Simulation summary

We ran r2SCAN on r2SCAN+rVV10 geometries on a surface Ta atom (bonded to 10 Ta, and to 2 C and O of the adsorbate; level with the adsorbate-free surface's top heavy atom) beside the adsorbed product of the step Mo(CO)6 → Mo(CO)5* + CO* on pristine tantalum (110) substrate (coverage 0.81 per nm²) (remark: the product may have lower forms) and found that its Bader atomic charge q(Ta) in the electronic ground state is 0.75 e and its q_Bader(Ta) with the core hole (hole charge included) is 0.05 e.